First-principles data

I(Se) (3-fold site) in monoclinic GeSb₂SeTe₃ (Pm) (1 in every 4 substituted) was studied in r²SCAN+rVV10, where its calculated widest gap near the Fermi level equals 0.419 eV and its calculated gap between filled and empty levels equals 0.000 eV.
Within r²SCAN+SOC, La2Ir2Al2Ga (C2/m) is found to have a volume of 21 Å³/atom.
Within PBE0-1/3, Hg substituting for Zn (site 3 of 5) in Cd3Zn5S5Se3 (Pm) (1 in 10) is found to have a calculated widest gap near the Fermi level of 3.225 eV and a calculated gap between filled and empty levels of 3.225 eV.
orthorhombic Mg₂Rh₃In (Cmmm) was studied in DFT (LDA), where its calculated band gap equals 0.0 eV.